{"compound": "tetragonal strontium titanium oxide", "space_group": "#140", "system": "titanium-site vacancy, charge -1, spin 1/2, about C1 symmetry, nucleus: Sr with 12 O at 2.50 to 2.94 Å, 2.5 Å from the atom with the most spin", "method": "HSE", "remark": "this charge is never the stable one; the state is in doubt; some of the distortion may be the host's own; the sign means little, as η is near 1", "⁸⁷Sr quadrupole coupling e²Qq/h [MHz]": -21.5, "asymmetry parameter η": 0.90}